First-principles data

Calculations on a perovskite cell of 8 CaTiO3 units with 6 of its calcium atoms replaced by lead (one special quasirandom structure, stress-free) with DFT (PBEsol) (remark: not checked against measurements; functionals give different forms of the perovskite cell) yield an E_form from 0.25 perovskite-type CaTiO3 and 0.75 perovskite-type PbTiO3 of 53.6 meV per formula unit.